Crystal & Space group & Case & Theory & Remark & Isotropic component of the ⁹¹Zr hyperfine tensor [MHz] \\
\hline
monoclinic ZrO2 & #14 & N-Y pair (N_O–Y_Zr), charge +1, spin 1/2, on the O site with 3 Zr at a mean 2.09 Å, about C1 symmetry, nucleus: Zr with 7 O at 2.07 to 2.32 Å, 3.19 Å from the atom with the most spin & r²SCAN on HSE06 geometries & the isotropic part is numerically unsure by about 3 MHz; the isotropic part lacks core polarization; in a test radical the isotropic part was over 25% off the all-electron value & -12.7 \\